First-principles data

low-density a-InGaZnO4 (ρ = 5.53 g/cm³), Zn atom (neighbours O at 1.91, 1.92 and 2.01 Å; H at 1.77 Å; nearest metal Zn at 3.13 Å; 1.77 Å from the defect) at an O vacancy holding two H (charge +1; as two H on metals; the missing O was bonded to 1 Ga and 2 Zn; nearest metals Zn at 1.8 Å, Ga at 2.2 Å, Zn at 2.5 Å, Zn at 3.3 Å and Ga at 3.7 Å) by r²SCAN (remark: a learned potential made the glass; the structure isn't a minimum in HSE06; the isotropic part lacks core polarization; this form is never the stable one in HSE06) => isotropic ⁶⁷Zn hyperfine coupling constant -33.0 MHz, ⁶⁷Zn hyperfine tensor eigenvalue closest to zero -21.2 MHz, principal ⁶⁷Zn hyperfine coupling constant of intermediate magnitude -32.6 MHz, largest-magnitude principal value of the ⁶⁷Zn hyperfine tensor -45.2 MHz